Calculated properties

Calculations on SrZrNi4Si4 (P4mm) with SevenNet-l3i5 (machine-learned potential) yield an elastic constant C44 of 47.83 GPa, a Poisson's ratio (Hill average) of 0.333, a longitudinal speed of sound in a polycrystal of 5.128 km/s, a transverse speed of sound in a polycrystal of 2.568 km/s and an elastic Debye temperature of 348.9 K. Calculations on BaPbTiSnO6 (F-43m, no. 216) (+2.4% strain applied along the [001] axis) with GW (G0W0 from PBE) yield a calculated band gap of 3.8 eV. With Stillinger-Weber (force field), we obtain for Zn2SSe (P-4m2) (+0.8% biaxial strain in the (110) plane) an energy relative to the unstrained cell of 1.042 meV/atom and a mean in-plane stress, positive in tension of 0.966 GPa. Calculations on Sn3Pb5Se7Te (Pm) with LDA yield a calculated band gap of 0.2 eV.